Simulation summary

* CoNi2 (space group P63/mmc, no. 194), (0001) slab: RPBE (remark: on (0001), next to Ni) DFT-RPBE H2S dissociation barrier starting from the gas-phase molecule 0.03 eV, dissociation barrier of adsorbed H2S (RPBE) 0.15 eV, DFT-RPBE transition state energy for dissociative chemisorption of H2S 0.03 eV, final-state energy EFS for H2S dissociation (adjacent fragments, RPBE) -1.00 eV